Simulation summary

## Cu2CdSnTeSe3 in Cm, monoclinic
the study of doping limits (r2SCAN+rVV10, against HSE06's band edges) results
n-type doping limit below the conduction-band bottom: 0.10 eV
p-type doping limit above the valence-band top: 0.01 eV

## zinc blende AgI
the study of doping limits (r2SCAN+rVV10, against HSE06's band edges) results
n-type doping limit below the conduction-band bottom: 1.36 eV
p-type doping limit above the valence-band top: -0.20 eV

## Be2Ge2As3P in C2, monoclinic
the study of doping limits (r2SCAN, against HSE06's band edges) results
n-type doping limit below the conduction-band bottom: 0.11 eV
p-type doping limit above the valence-band top: -0.33 eV

## KCuSe4 in P2_12_12_1, orthorhombic
the study of doping limits (r2SCAN+rVV10, against HSE06's band edges) results
n-type doping limit below the conduction-band bottom: 0.42 eV
p-type doping limit above the valence-band top: -0.23 eV